DFT results

formula & theory & remark & result \\
\hline
BaTiO₃(110) (P4mm)/ZnSe(110) (F4̄3m) junction & r2SCAN+rVV10 & - & work per unit area to separate the interface into two free surfaces 1.05 J/m²; shortest interfacial contact distance 2.01 angstrom; interfacial dipole -1.88 eV \\
ZrSiS(001) (P4/nmm)/W(100) (Im3̄m) junction & r2SCAN+rVV10 & - & work per unit area to separate the interface into two free surfaces 2.59 J/m²; shortest interfacial contact distance 2.33 angstrom; interfacial contact potential 0.451 eV \\
Au(110) (Fm3̄m)/SrCN₂(011̄2) (R3̄m) junction & r2SCAN+rVV10 & this method failed a lab check: work of separation & work per unit area to separate the interface into two free surfaces 0.889 J/m² \\
NdSe(100) (Fm3̄m)/TiSe₂(0001) (P3̄m1) junction & r2SCAN+rVV10 & - & work per unit area to separate the interface into two free surfaces 1.56 J/m²; shortest interfacial contact distance 2.88 angstrom; interfacial contact potential -2.99 eV \\
YScO₃(100) (Pnma)/CuInS₂(110) (I4̄2d) junction & r2SCAN+rVV10 & - & work per unit area to separate the interface into two free surfaces 1.12 J/m²; shortest interfacial contact distance 2.07 angstrom; interfacial dipole -1.21 eV \\
MgAg(110) (Pm3̄m)/W(110) (Im3̄m) junction & r2SCAN+rVV10 & - & work per unit area to separate the interface into two free surfaces 2.93 J/m²; shortest interfacial contact distance 2.80 angstrom; interfacial contact potential -0.878 eV \\
P63mc CdSe(11-20) on I41/a CaWO4(001) & r2SCAN+rVV10 & - & work per unit area to separate the interface into two free surfaces 0.534 J/m²; shortest interfacial contact distance 2.41 angstrom; interfacial dipole 0.413 eV \\
PbTe(100) (Fm3̄m)/Ca₂SnO₄(010) (Pbam) junction & r2SCAN+rVV10 & - & work per unit area to separate the interface into two free surfaces 0.769 J/m²; shortest interfacial contact distance 2.35 angstrom; interfacial dipole 1.94 eV \\